DFT results

O4SnZr (P2_1/c) was studied in PET-OMAD-S (machine-learned potential) (remark: doubtful: the cell and its end members may not have kept one structure), where its mixing enthalpy with respect to Pa-3 SnO2 and Pa-3 ZrO2 equals 60.42 meV/atom.